{"formula": "Sc3Au2Ga4", "sg": "C2/m", "case": "(001) surface, ending in Ga over Sc", "xc": "r2SCAN meta-GGA", "surface energy [J/m²]": 1.13}
{"formula": "GeInTe3", "sg": "R-3", "case": "O_{Te} center", "xc": "r²SCAN+rVV10 with HSE06 band edges", "transition level above valence band (0/-2) [eV]": 1.13, "transition level below conduction band (0/-2) [eV]": 0.02}
{"formula": "(001)-oriented CrF4Sr surface", "sg": "I4/mcm", "case": "terminated by a half layer of Cr, with 2 F beneath", "xc": "r²SCAN+U", "calculated gap at face [eV]": 3.21}
{"formula": "(010)-oriented HfN3Zr5 surface", "sg": "Cmmm", "case": "Zr-terminated, with Zr2N2 and Hf beneath", "xc": "r2SCAN meta-GGA", "tensile surface stress averaged over directions [N/m]": 1.7}
{"formula": "Ba2CaTe3", "sg": "P-3m1", "case": "Ca_{i} center, in the growth limit that most favours this defect", "xc": "r²SCAN+rVV10 with HSE06 band edges", "formation energy with Fermi level at valence band top (charge +2) [eV]": -1.91}
{"formula": "(10-14)-oriented CrN2Sc surface", "sg": "R-3m", "case": "CrN2Sc-terminated, with CrN2Sc beneath, from the bulk band edges", "xc": "HSE06 hybrid DFT", "ionization potential [eV]": 4.50}
{"formula": "sulvanite Cu3S4V", "sg": "P-43m", "case": "Va_{S} center", "xc": "r²SCAN with HSE06 band edges", "remark": "further charges may be stable", "emission width at 300 K (electron capture at charge +1) [eV]": 0.26}
{"formula": "Rb2UF6 (rubidium hexafluorouranate(IV))", "sg": "Cmcm", "case": "(021)-oriented surface, F-terminated, with Rb and 3 F beneath, from the bulk band edges", "xc": "HSE06 hybrid DFT", "ionization potential [eV]": 5.27}
{"formula": "Al2Ca3O12Si3", "sg": "Ia-3d", "case": "H_{i} center, in the growth limit that most favours this defect", "xc": "r²SCAN with HSE06 band edges", "formation energy with Fermi level at valence band top (charge +1) [eV]": -1.97, "formation energy with Fermi level at valence band top (charge -1) [eV]": 7.35}
{"formula": "AgBr2ClTl2", "sg": "Cmc21", "xc": "r²SCAN+rVV10", "calculated least direct gap with spin-orbit coupling [eV]": 2.48}
{"formula": "dzharkenite (iron diselenide)", "case": "(111)-oriented surface, terminated by a half layer of Fe, with Se beneath, from the bulk band edges", "xc": "HSE06 hybrid DFT", "ionization potential [eV]": 6.46}
{"formula": "alpha-silicon nitride", "case": "H_{N} center, Wyckoff site 2a, x = 0, y = 0, z = 0.29", "xc": "r²SCAN with HSE06 band edges", "remark": "further charges may be stable", "zero phonon line (hole capture at charge -1) [eV]": 4.25, "relaxation energy (hole capture at charge -1) [eV]": 1.05, "mean phonon energy (hole capture at charge -1) [meV]": 89, "lower bound on the Huang Rhys factor (hole capture at charge -1)": 11.8, "classical barrier to nonradiative capture (hole capture at charge -1) [eV]": 2.43, "emission peak if radiative (hole capture at charge -1) [eV]": 3.20}